Crystal  Space group  Case  Theory  Remark  Result
MoV3Se8  Pm  neutral V vacancy (site 1 of 3), 24-atom cell  PBEsol+DMFT  -  largest lasting moment of a d shell in the paramagnet 0.432 μB; largest instantaneous moment of a d shell 1.854 μB
CrAl  Fd-3m  -  PBEsol+DMFT  -  largest lasting moment of a d shell in the paramagnet 0.297 μB; largest instantaneous moment of a d shell 2.104 μB
ScFe6Ge4  R-3m  (0001) surface, 19.6 Å film  PBEsol+DMFT  not the ground state  largest lasting moment of a d shell in the paramagnet 1.922 μB; largest instantaneous moment of a d shell 2.430 μB; mass enhancement of the quasiparticles 3.981
Rb2VF2Br4  No. 139  -  PBEsol+DMFT  -  largest lasting moment of a d shell in the paramagnet 1.088 μB; largest instantaneous moment of a d shell 1.628 μB
ZrTiAs2Te2  No. 44  neutral antisite Zr on the Ti sublattice (ZrTi), 30-site supercell  PBEsol+DMFT  -  largest lasting moment of a d shell in the paramagnet 0.044 μB; largest instantaneous moment of a d shell 1.606 μB
Sc-Rh-Au compound ScRhAu2  No. 119  (100) face, 4.0 Å slab  PBEsol+DMFT  -  largest lasting moment of a d shell in the paramagnet 0.063 μB; largest instantaneous moment of a d shell 1.125 μB; mass enhancement of the quasiparticles 1.056
Zr-Rh-Ga compound ZrRhGa  No. 189  -  PBEsol+DMFT  -  largest lasting moment of a d shell in the paramagnet 0.086 μB; largest instantaneous moment of a d shell 1.228 μB; mass enhancement of the quasiparticles 1.034
Y-Rh-Al compound Y2RhAl8  No. 123  substitutional Zn impurity at the Al site (ZnAl) (site 3 of 3), Zn doping level: 12.5%  PBEsol+DMFT  -  largest lasting moment of a d shell in the paramagnet 0.012 μB; largest instantaneous moment of a d shell 1.072 μB
Nb-V-Ru-Zn compound Nb2VRu6Zn3  No. 71  -  PBEsol+DMFT  -  largest lasting moment of a d shell in the paramagnet 0.132 μB; largest instantaneous moment of a d shell 1.731 μB; mass enhancement of the quasiparticles 1.168
Hf2ZrVN4 (hafnium zirconium vanadium nitride)  No. 160  substitutional Sc impurity at the Hf site (Sc_Hf) (site 2 of 2), 1 out of 8  PBEsol+DMFT  doubtful: the cells may differ in a second way, such as a distortion that only some of them made, so their differences needn't come from the stated change  largest lasting moment of a d shell in the paramagnet 0.815 μB; largest instantaneous moment of a d shell 1.936 μB
TiMnSb  P4/nmm  (100) surface, 10.2 Å film  PBEsol+DMFT  -  largest lasting moment of a d shell in the paramagnet 1.271 μB; largest instantaneous moment of a d shell 2.302 μB; mass enhancement of the quasiparticles 1.861
ScNiCu  I4mm  (110) surface, 4.5 Å film  PBEsol+DMFT  -  largest lasting moment of a d shell in the paramagnet 0.033 μB; largest instantaneous moment of a d shell 0.978 μB; mass enhancement of the quasiparticles 1.124